Within SevenNet-l3i5 (machine-learned potential), monoclinic SnPb3GeSi (space group Cm) is found to have a GH of 6.54 GPa, an aggregate Young's modulus Y (VRH) of 18.49 GPa, a highest Γ-point phonon frequency of the simulation cell of 332.2 1/cm, an energy relative to the composition-weighted average of SnGe4Si and SnPb4Si in their Cm forms of 32.42 meV atom⁻¹, a Poisson's ratio (Hill) of 0.414 and a longitudinal acoustic velocity (polycrystalline average) of 2.587 km s⁻¹.

Indium replacing silver (In_Ag) in tetragonal Mg4La5Ag (space group P4/mmm) (1 of 4 replaced) was studied in PET-OMat-S (machine-learned potential), where its substitutional energy equals -0.56 eV.

Within r²SCAN+rVV10, Fe substituting for Zn in zinc-blende ZnSe (space group F-43m) (1 in 27) is found to have a total spin moment ms of the cell of 4 Bohr magnetons and a largest on-site spin moment of 3.423 Bohr magnetons.

A neutral missing aluminum atom (v_Al) (next to 12 Al) in cubic NiAl7 (space group Fm-3m) (periodic cell with 64 atoms) was studied in hybrid DFT (HSE06) (remark: doubtful), where its electronic density of states near the Fermi level (within about 0.4 eV) equals 0.380 states/eV per atom.

Within DFT (LDA), trigonal Zr2O (space group P-3m1) (remark: doubtful: it includes the strain energy of another functional's geometry) is found to have a ΔHf of -2.04 eV per atom.

Bi substituting for Sn in BaGaSnH (space group P3m1) (1 in 9) was studied in r²SCAN-L (remark: doubtful: it includes the strain energy of another functional's geometry), where its substitutional energy equals 0.24 eV.

a (1 0 0)-oriented monoclinic Zr3FeCu surface (space group C2/m) (thickness t = 7.8 Å) was studied in DFT-PBEsol, where its work function φ equals 3.01 eV.

B20 nickel monosilicide was studied in PBEsol+DMFT, where its highest long-lived on-site d-electron moment in the paramagnetic (PM) phase equals 0.039 Bohr magnetons and its instantaneous d-shell moment (maximum over sites) equals 0.964 Bohr magnetons.